- VTaC$_{2}$ [P4/mmm, tetragonal], neutral antisite vanadium on the Ta sublattice, 32-site supercell, all Δμ = 0 relative to the elemental phases: DFT-PBE (remark: doubtful: it includes the strain energy of another functional's geometry) formation enthalpy 0.06 eV
- Li$_{2}$PtH$_{4}$ [I4/mmm, tetragonal], neutral Li monovacancy, 28-site supercell, all Δμ = 0 relative to the elemental phases: SevenNet-0 (machine-learned potential) (remark: doubtful: it relaxed to a cell whose proportions differ from the given one's by over 8%) formation enthalpy 1.54 eV
- In$_{2}$GaAlO$_{6}$ [R3, rhombohedral], neutral In monovacancy (site 1 of 2), 40-site supercell, all Δμ = 0 relative to the elemental phases: DFT-PBEsol formation enthalpy 7.99 eV
- PbB$_{2}$SnO$_{6}$ [R$\bar{3}$, rhombohedral], neutral antisite Pb on the Sn sublattice, 40-site supercell, all Δμ = 0 relative to the elemental phases: DFT-PBEsol formation enthalpy 2.74 eV
- V$_{6}$PtSi [Pm$\bar{3}$, cubic], neutral Si monovacancy, 32-site supercell, all Δμ = 0 relative to the elemental phases: DFT-PBE formation enthalpy 4.21 eV
- A15 Nb3Pt [Pm-3n], neutral Nb-on-Pt antisite, 32-atom cell, Pt-rich: DFT-r2SCAN (remark: doubtful: it includes the strain energy of another functional's geometry) formation enthalpy 2.06 eV
- W2Mo2Se7Te [Pm], neutral Se-on-W antisite (next to 5 Se and 1 Te), 24-atom cell, from the pure elements: PET-OMat-S (machine-learned potential) (remark: doubtful: it includes the strain energy of another functional's geometry) formation enthalpy 4.17 eV
- W$_{2}$MoS$_{5}$Se, neutral antisite S on the W sublattice (next to 5 S and 1 Se) in a sheet, 27-site supercell, all Δμ = 0 relative to the elemental phases: r²SCAN+D3(BJ) formation enthalpy 5.92 eV
- SnSi$_{2}$Ge$_{3}$ [P3m1, trigonal], neutral Si monovacancy (site 2 of 2), 24-site supercell, all Δμ = 0 relative to the elemental phases: MACE-MPA-0 (machine-learned potential) formation enthalpy 1.72 eV
- BeMgO$_{2}$ [P3m1, trigonal], neutral O monovacancy (next to 3 Be and 1 Mg), 36-site supercell, all Δμ = 0 relative to the elemental phases: RPBE (remark: doubtful: it includes the strain energy of another functional's geometry) formation enthalpy 5.86 eV
- Sc$_{4}$AlN$_{5}$ [C2/m, monoclinic], neutral antisite Al on the Sc sublattice (site 1 of 2), 30-site supercell, all Δμ = 0 relative to the elemental phases: DFT-PBE formation enthalpy 1.93 eV
- Ba$_{3}$ZrTi$_{2}$O$_{9}$ [Cmm2, orthorhombic], neutral O monovacancy (next to 1 Ti and 1 Zr), 30-site supercell, all Δμ = 0 relative to the elemental phases: SevenNet-0+D3(BJ) (machine-learned potential) formation enthalpy 5.62 eV
- AgCu$_{7}$O$_{4}$ [P2/m, monoclinic], neutral Ag interstitial, 24-site supercell, all Δμ = 0 relative to the elemental phases: PET-OMat-S (machine-learned potential) formation enthalpy 1.67 eV
- β1-NiZn, neutral Zn monovacancy, (001) biaxial strain ε = +3%, 32-atom cell, Zn-rich limit: DFT-PBE formation enthalpy 1.92 eV
- B$_{3}$N$_{2}$P [P3m1, trigonal], neutral P monovacancy, 24-site supercell, all Δμ = 0 relative to the elemental phases: MACE-MPA-0 (machine-learned potential) formation enthalpy -0.16 eV
- MgCd$_{3}$Zn$_{4}$O$_{8}$ [Cm, monoclinic], neutral Zn monovacancy (site 3 of 3), 32-site supercell, all Δμ = 0 relative to the elemental phases: PET-OMat-S+D3(BJ) (machine-learned potential) formation enthalpy 5.67 eV